Computed values

bare TiN(100), (ethylcyclopentadienyl)(pyrrolyl)ruthenium adsorbed on a full inhibitor layer of butanethiol (bound by BuSH → C4H9S* + ½ H2; 5.6 per nm²), less one molecule per cell,, 1.78 nm² cell | transition-state theory on optB88-vdW//r²SCAN+rVV10 (remark: not checked against measurements; the reference layer relaxed to a lower form; with estimated vibrations) | log10 of the rate constant of molecular desorption in s⁻¹ (150 °C) 10.7 | log10 of the rate constant of molecular desorption in s⁻¹ (250 °C) 12.1 | log10 of the rate constant of molecular desorption in s⁻¹ (350 °C) 13.0
low-cristobalite SiO₂(101) carrying 4.9 single (non-geminal) silanols per nm², HfCl4 adsorbed on a full inhibitor layer of (dimethylamino)trimethylsilane (bound by SiMe3(NMe2) + H* → SiC3H9* + C2H7N; 2.5 per nm²), 1.63 nm² cell | transition-state theory on HSE06-D3(BJ)//r²SCAN+rVV10 (remark: not checked against measurements; with estimated vibrations) | log10 of the rate constant of molecular desorption in s⁻¹ (150 °C) 11.9 | log10 of the rate constant of molecular desorption in s⁻¹ (250 °C) 12.8
amorphous HfO₂ with 6.7 OH/nm², (cyclopentadienyl)tris(dimethylamido)hafnium adsorbed on a full inhibitor layer of octylphosphonic acid (bound by OctPO3H2 + OH* → PC8H17O3* + H* + H2O; 5.0 per nm²), 1.19 nm² cell | transition-state theory on r²SCAN+rVV10 (remark: not checked against measurements; one patch of a glass that a learned potential made; the reference layer relaxed to a lower form; with estimated vibrations) | log10 of the rate constant of molecular desorption in s⁻¹ (150 °C) 12.9
pristine Cu(111), HfCl4 adsorbed on a full inhibitor layer of imidazole (bound by imidazole → C3H3N2* + ½ H2; 6.1 per nm²), 1.48 nm² cell | transition-state theory on r²SCAN+rVV10 (remark: not checked against measurements; with estimated vibrations) | log10 of the rate constant of molecular desorption in s⁻¹ (150 °C) 12.3
pristine W(110), triethylaluminium adsorbed on a full inhibitor layer of butanethiol (bound by BuSH → C4H9S* + ½ H2; 6.1 per nm²), less one molecule per cell,, 1.48 nm² cell | transition-state theory on rev-vdW-DF2//r²SCAN+rVV10 (remark: not checked against measurements; its electronic state is in doubt; the reference layer relaxed to a lower form; with estimated vibrations) | log10 of the rate constant of molecular desorption in s⁻¹ (150 °C) 12.8